Simulation summary

Crystal & Case & Theory & Remark & Result \\
\hline
Si0.5Ge0.5(100), with OH on each dimer's Si and H on its Ge, on alternate sides of the row & surface Si atom (bonded to O and 2 Ge, and to O of the adsorbate; 1.2 Å below the adsorbate-free surface's top heavy atom) beside adsorbed atomic O, coverage 0.82 per nm² & r²SCAN+rVV10 & one random arrangement of the alloy; a bond of the surface opens & Si–O bond length 1.64 Å; min. Si-Ge bond distance 2.37 Å; max. Si-Ge bond distance 2.44 Å; r(Si_surf–O_ads) 1.63 Å \\
zinc-blende InP & O–Si complex (O$_\text{P}$–Si$_\text{In}$), q = 0, point group Cs & PBEsol at r²SCAN's lattice & - & Si-O bond distance at the defect in the 64-site cell with one k-point 1.636 Å \\